DFT results

AuS (gold monosulfide) (space group #194) was studied in N12-SX (remark: doubtful: it includes the strain energy of another functional's geometry), where its relative total energy (P21/c phase taken as zero) equals 519.7 meV/atom.
Within MACE-MPA-0 (machine-learned potential), Cs2HfO3 (space group #63) is found to have a relative total energy (P21/c phase taken as zero) of -69.43 meV/atom.
Within vdW-DF2, PtSe2 (platinum diselenide) (space group #205) (remark: doubtful: it includes the strain energy of another functional's geometry) is found to have a relative total energy (P21/c phase taken as zero) of 118.9 meV/atom.
Within r²SCAN, Cl (chlorine) (space group #64) (remark: doubtful: it includes the strain energy of another functional's geometry) is found to have a relative total energy (P21/c phase taken as zero) of -7.72 meV/atom.
1T-tin diselenide was studied in r2SCAN+rVV10 (remark: doubtful: it includes the strain energy of another functional's geometry), where its relative total energy (P21/c phase taken as zero) equals -92.20 meV/atom.
Within LDA, BF2 (space group #136) (remark: doubtful: it includes the strain energy of another functional's geometry) is found to have a relative total energy (P21/c phase taken as zero) of 1136 meV/atom.